Simulation summary

compound  space group  case  method  remark  result
Ba3Fe2WO9  P63/mmc  -  r2SCAN+U  -  ΔHf -2.6 eV per atom
orthorhombic Li4MgHg3  Immm, No. 71  -  r²SCAN  -  net magnetic moment μ 0.0 μB per atom
Pd2HfIn  Fm-3m  (331) surface  r²SCAN  -  surface formation energy 1.6 J/m2
tetragonal ThPdAl3  I4mm, No. 107  -  Ziman's formula (on r2SCAN's electron-phonon coupling, with PBEsol's spin-orbit correction)  -  temperature coefficient of the phonon-limited resistivity at room temperature 0.370 % per K
NiAs-type BaO  P63/mmc  -  AMSET (on r2SCAN's bands)  -  μn (photodiode) 32.5 cm²/(V s); μp in the photodiode 9.1 cm²/(V s)
triclinic Cu2InGaSeS3  P1, No. 1  -  HSE06  -  computed electronic band gap 1.5 eV
orthorhombic CsGdCoO3  Cmcm, No. 63  -  r2SCAN+U  -  mean atomic volume 19 Å3/atom
tetragonal CuGaGeS4  I-4, No. 82  -  r²SCAN  -  strongest IR peak position 342 cm-1; IIR of the most intense line 724 km/mol per formula unit; ΣI_IR/V (all modes) 12.92 km/mol per Å³; fraction of the total IR intensity in the strongest line 40 %; frequency of the highest optical mode at q = 0 neglecting LO–TO splitting 383 cm-1
tetragonal Sc2MoO6  P4_2/mnm, No. 136  -  r²SCAN  -  ρ_calc 4.45 g/cm^3; signed distance to the hull of all other phases (positive above) 50 meV atom⁻¹; cohesive energy 6.47 eV per atom
NiTe2O5  Pnma  -  r2SCANh  -  net magnetic moment μ 0.0 μB per atom
MgTe2O5  Pbcn  -  r²SCAN  without LO-TO splitting  ω_max(Γ) 816 cm-1
inverse Heusler Fe2CoSi  F-43m  -  r²SCAN  -  ΔHf -0.3 eV per atom
rhombohedral TiSn(BO3)2  R-3, No. 148  -  r2SCAN with the gap of HSE06, with independent particles  -  largest principal value of the long-wavelength refractive index n∞ 2.21; single-oscillator energy E0 6.3 eV
lithiowodginite (LiTa3O8)  -  -  HSE06  -  computed electronic band gap 5.0 eV
monoclinic BaSrCoN2  C2/m, No. 12  -  r²SCAN  without scattering by spins  a-axis lattice thermal conductivity at room temperature (r2SCAN, phonon BTE) 2.94 W m-1 K-1; b-axis lattice thermal conductivity at room temperature from the Boltzmann transport equation with r2SCAN 4.00 W m-1 K-1; κL along c at room temperature (r2SCAN-BTE) 3.26 W m-1 K-1; κL (avg., isotopically pure, 300 K, r2SCAN-BTE) 3.81 W m-1 K-1; lattice thermal conductivity along the most conductive direction at room temperature (BTE, r2SCAN) 4.67 W m-1 K-1
orthorhombic Y2ZrO5  Pnma, No. 62  -  r²SCAN  -  mean atomic volume 14 Å3/atom